{"formula": "Sr3V2O8", "sg": "R-3m", "case": "Al substituting for V, 1 in 8", "xc": "MS-B86bl", "remark": "doubtful: it includes the strain energy of another functional's geometry", "ΔE_sub [eV]": 4.48}
{"formula": "Pt2Al", "sg": "Pnma", "case": "Mn_Pt center (site 1 of 2), substitution level 1/16", "xc": "r2SCAN+rVV10", "remark": "doubtful: it includes the strain energy of another functional's geometry", "ΔE_sub [eV]": -0.16}
{"formula": "Mg2Zn6S5Se3", "sg": "P3m1", "case": "Hg_Zn center (site 3 of 6), substitution level 1/18", "xc": "r2SCAN+SOC", "remark": "doubtful: it includes the strain energy of another functional's geometry", "ΔE_sub [eV]": 1.32}
{"formula": "In5Al2N3As4", "sg": "R3m", "case": "Sn_In center (site 5 of 5), substitution level 1/15", "xc": "PET-MAD-S 1.6 (machine-learned potential)", "ΔE_sub [eV]": 0.34}
{"formula": "Ba4IrO6", "sg": "R-3c", "case": "Pt substituting for Ir, 1 in 4", "xc": "PET-OMat-S (machine-learned potential)", "ΔE_sub [eV]": 0.10}
{"formula": "In3GaAs3Sb", "sg": "Pm", "case": "Hf_In center (next to 2 As and 2 Sb), substitution level 1/12", "xc": "r2SCAN", "remark": "doubtful", "ΔE_sub [eV]": 0.44}
{"formula": "CaAg6Ga4", "sg": "P-6m2", "case": "Cd_Ga center (9-fold site), substitution level 1/12", "xc": "HSE06", "ΔE_sub [eV]": 0.27}
{"formula": "Ni3Si", "sg": "Pm-3m", "case": "Al_Ni center, substitution level 1/24", "xc": "r2SCAN", "ΔE_sub [eV]": -0.31}
{"formula": "Hf2CSn", "sg": "R-3m", "case": "Zr_Hf center, substitution level 1/14", "xc": "MACE-MPA-0 (machine-learned potential)", "ΔE_sub [eV]": -0.01}
{"formula": "Sr2Fe3O3S2", "sg": "Pbam", "case": "Cl_S center, substitution level 1/8", "xc": "r2SCAN", "ΔE_sub [eV]": -0.13}
{"formula": "Zn3Ga2Se6", "sg": "R3", "case": "Sb substituting for Se (site 1 of 4), 1 in 18", "xc": "WC", "remark": "doubtful: it includes the strain energy of another functional's geometry", "ΔE_sub [eV]": 2.19}
{"formula": "ZrCu2Ga", "sg": "P63/mmc", "case": "Ti_Zr center, substitution level 1/8", "xc": "r2SCAN", "ΔE_sub [eV]": 0.63}
{"formula": "TaMnCo2", "sg": "Fm-3m", "case": "vanadium on the Mn site, substitution level 1/8", "xc": "r2SCAN", "ΔE_sub [eV]": 0.51}
{"formula": "Ca2GaAl", "sg": "Cmcm", "case": "Si_Al center, substitution level 1/8", "xc": "HSE06", "remark": "doubtful: it includes the strain energy of another functional's geometry", "ΔE_sub [eV]": 0.19}
{"formula": "Pd2Ge", "sg": "P31m", "case": "Li_Pd center (11-fold site), substitution level 1/18", "xc": "rev-vdW-DF2", "remark": "doubtful: it includes the strain energy of another functional's geometry", "ΔE_sub [eV]": -0.42}
{"formula": "Hf6RuGa2", "sg": "P-62m", "case": "Pb substituting for Ga, 1 in 6", "xc": "r2SCAN+SOC", "ΔE_sub [eV]": 0.70}